Simulation summary

* MgSiO3 (R32): mBJ harmonic average of the effective mass of holes over crystal directions 3.342 m_0
* LiHfIrSn (F-43m): AM05 harmonic average of the effective mass of holes over crystal directions 0.633 m_0, G_VRH 84.15 GPa, Young's modulus E in the Hill approximation 214.6 GPa, C11 231.7 GPa, C12 122.6 GPa